DFT results

Calculations on a substitutional Bi impurity at the Si site in 4H-SiC (4H structure, h site of the Si sublattice, defect charge +1, 1 × 10^20 defects per cm³, scattering by free carriers omitted, mean over directions) with PBEsol (partly with r2SCAN force constants) + T-matrix and Boltzmann transport (remark: the same calculation in r2SCAN missed its lab check on dopants that give free carriers; the defect's scattering is probably a little low; from a small supercell, whose images affect the defect strongly) yield a LTC at 300 K with the defect modelled solely by changes in interatomic force constants of 310 W m-1 K-1.